Be8HfTa3 (Fmmm, No. 69); PET-MAD-S 1.6 (machine-learned potential); lowest optical phonon at the zone centre (negative if imaginary) -61.14 cm⁻¹
MoCr4Mg (F-43m, No. 216); DFT-HSE06; lowest optical phonon at the zone centre (negative if imaginary) 201.6 cm⁻¹